Relaxed structures from a DFT study of MoF6 adsorbed on Si-terminated tetragonal MoSi2(112) precovered with 7.3 H per nm²

They can include metastable forms and reference structures, such as a clean host or a free molecule. Learned potentials proposed many of the starting structures, and made any amorphous part.

A slab (F6H9Mo25Si60, net moment 1.7 μB), relaxed in rev-vdW-DF2 with the first 48 atoms held:
100
Lattice="12.8556 0 0 -3.222 9.6417 0 0 0 27.5" pbc="T T F"
Si 3.178 3.18 6
Si 9.606 3.18 6
Si -0.039 6.394 6
Si 6.389 6.394 6
Si 3.172 9.608 6
Si 9.6 9.608 6
Si 5.609 2.397 6.673
Si 12.036 2.397 6.673
Si 2.392 5.611 6.673
Si 8.82 5.611 6.673
Si -0.825 8.825 6.673
Si 5.603 8.825 6.673
Mo 1.581 1.583 7.321
Mo 8.009 1.583 7.321
Mo 4.793 4.797 7.321
Mo 11.22 4.797 7.321
Mo 1.576 8.011 7.321
Mo 8.004 8.011 7.321
Si 3.982 0.769 7.968
Si 10.41 0.769 7.968
Si 0.765 3.983 7.968
Si 7.193 3.983 7.968
Si 3.977 7.197 7.968
Si 10.404 7.197 7.968
Si 3.196 3.199 8.641
Si 9.624 3.199 8.641
Si -0.02 6.413 8.641
Si 6.407 6.413 8.641
Si 3.191 9.627 8.641
Si 9.619 9.627 8.641
Mo 5.597 2.385 9.289
Mo 12.024 2.385 9.289
Mo 2.38 5.599 9.289
Mo 8.808 5.599 9.289
Mo -0.836 8.813 9.289
Mo 5.591 8.813 9.289
Si 1.57 1.571 9.937
Si 7.997 1.571 9.937
Si 4.781 4.785 9.937
Si 11.209 4.785 9.937
Si 1.564 7.999 9.937
Si 7.992 7.999 9.937
Si 4 0.787 10.609
Si 10.428 0.787 10.609
Si 0.784 4.001 10.609
Si 7.212 4.001 10.609
Si 3.995 7.215 10.609
Si 10.423 7.215 10.609
Mo 3.183 3.207 11.271
Mo 9.618 3.192 11.267
Mo -0.031 6.393 11.281
Mo 6.403 6.402 11.283
Mo 3.204 9.612 11.269
Mo 9.609 9.615 11.29
Si 5.616 2.402 11.879
Si 12.04 2.401 11.853
Si 2.391 5.616 11.881
Si 8.814 5.627 11.857
Si -0.818 8.825 11.881
Si 5.602 8.825 11.884
Si 1.62 1.565 12.726
Si 8.004 1.552 12.75
Si 11.253 4.786 12.737
Si 4.801 4.788 12.754
Si 1.581 8.01 12.752
Si 8.027 8.007 12.754
Mo 4.021 0.792 13.113
Mo 10.445 0.799 13.195
Mo 0.801 4.004 13.216
Mo 7.233 4.018 13.22
Mo -2.414 7.228 13.228
Mo 4.003 7.229 13.205
Si 9.647 3.107 13.804
Si 3.24 3.12 13.859
Si 0.017 6.367 13.87
Si 6.44 6.371 13.856
Si -3.173 9.59 13.873
Si 3.184 9.581 13.86
Si -0.579 2.252 14.415
Si 9.191 5.373 14.415
Si 5.828 2.25 14.503
Si 2.65 5.449 14.499
Si 5.876 8.649 14.504
Si -0.499 8.686 14.499
H 10.207 0.46 14.905
H 0.661 3.574 14.919
H 7.04 3.653 14.928
H 3.805 6.888 14.918
H 10.172 6.881 14.936
H 5.698 2.228 15.997
H 2.521 5.402 15.992
H 5.724 8.64 15.995
H -0.598 8.689 16.002
F 11.907 2.393 16.056
F 9.16 5.208 16.099
F -1.063 5.047 16.657
F 9.294 2.589 16.848
Mo 10.577 3.834 17.399
F 11.58 2.914 18.664
F 9.688 4.821 18.698

A slab (H9Mo24Si60), relaxed in rev-vdW-DF2 with the first 48 atoms held:
93
Lattice="12.8556 0 0 -3.222 9.6417 0 0 0 27.5" pbc="T T F"
Si 3.178 3.18 6
Si 9.606 3.18 6
Si -0.039 6.394 6
Si 6.389 6.394 6
Si 3.172 9.608 6
Si 9.6 9.608 6
Si 5.609 2.397 6.673
Si 12.036 2.397 6.673
Si 2.392 5.611 6.673
Si 8.82 5.611 6.673
Si -0.825 8.825 6.673
Si 5.603 8.825 6.673
Mo 1.581 1.583 7.321
Mo 8.009 1.583 7.321
Mo 4.793 4.797 7.321
Mo 11.22 4.797 7.321
Mo 1.576 8.011 7.321
Mo 8.004 8.011 7.321
Si 3.982 0.769 7.968
Si 10.41 0.769 7.968
Si 0.765 3.983 7.968
Si 7.193 3.983 7.968
Si 3.977 7.197 7.968
Si 10.404 7.197 7.968
Si 3.196 3.199 8.641
Si 9.624 3.199 8.641
Si -0.02 6.413 8.641
Si 6.407 6.413 8.641
Si 3.191 9.627 8.641
Si 9.619 9.627 8.641
Mo 5.597 2.385 9.289
Mo 12.024 2.385 9.289
Mo 2.38 5.599 9.289
Mo 8.808 5.599 9.289
Mo -0.836 8.813 9.289
Mo 5.591 8.813 9.289
Si 1.57 1.571 9.937
Si 7.997 1.571 9.937
Si 4.781 4.785 9.937
Si 11.209 4.785 9.937
Si 1.564 7.999 9.937
Si 7.992 7.999 9.937
Si 4 0.787 10.609
Si 10.428 0.787 10.609
Si 0.784 4.001 10.609
Si 7.212 4.001 10.609
Si 3.995 7.215 10.609
Si 10.423 7.215 10.609
Mo 3.176 3.204 11.285
Mo 9.613 3.19 11.32
Mo -0.034 6.385 11.292
Mo 6.397 6.399 11.29
Mo 3.208 9.607 11.28
Mo 9.608 9.612 11.322
Si 12 2.427 11.806
Si 8.781 5.651 11.803
Si 5.615 2.395 11.874
Si 2.399 5.615 11.872
Si -0.808 8.813 11.882
Si 5.602 8.82 11.879
Si 1.681 1.551 12.642
Si 7.993 1.547 12.737
Si -1.555 4.771 12.665
Si 1.598 8.009 12.727
Si 8.003 7.981 12.726
Si 4.801 4.787 12.755
Mo 4.027 0.78 13.113
Mo 10.455 0.775 13.232
Mo 0.818 4.025 13.221
Mo 7.213 4.009 13.232
Mo -2.389 7.22 13.228
Mo 3.997 7.226 13.208
Si 9.615 3.006 13.929
Si 3.253 3.109 13.873
Si 0.029 6.369 13.867
Si 6.424 6.383 13.874
Si 9.659 9.439 13.917
Si 3.191 9.585 13.87
Si -0.316 2.059 14.128
Si 9.275 5.275 14.132
Si 5.796 2.251 14.505
Si 2.707 5.417 14.502
Si -0.381 8.655 14.525
Si 5.8 8.677 14.51
H 10.406 0.282 14.92
H 0.375 3.43 14.947
H 7.031 3.668 14.946
H 10.068 6.578 14.949
H 3.8 6.916 14.924
H 5.688 2.221 16.004
H 2.575 5.385 15.998
H -0.525 8.602 16.028
H 5.641 8.695 16.003
